Formula & Case & Functional & Mean length of its F-Mo bonds to the surface before the kick [Å] & q$_{Bader}$ of the kicked F (before the kick) [e] & Mean Bader charge on the bonded Mo neighbors before the kick [e] \\
\hline
initially clean Mo(110) with 10.7 F atoms added per nm² & recoil ejection of F from the surface, outermost F atom with 2 F-Mo bonds to the surface, recoil along the outward surface normal, 0.84 nm² cell, 0 K & r2SCAN & 2.09 & -0.62 & 0.53 \\